First-principles data

Formula, System, Theory, Remark, Largest spin moment on one atom [μB]
cation-ordered rock-salt Li3NbO4, "molybdenum replacing niobium, 1 out of 4", r2SCAN, doubtful, 0.567